formula; symmetry; theory; remark; ΔH_mix relative to LuZrAu4 (C2/m) and LuZrPt4 (C2/m) [meV atom⁻¹]
LuZrPt2Au2; Cm; SevenNet-l3i5 (machine-learned potential); doubtful: the cell and its end members may not have kept one structure; -65.56
LuZrPtAu3; Cm; PBE; doubtful: the cell and its end members may not have kept one structure; -64.61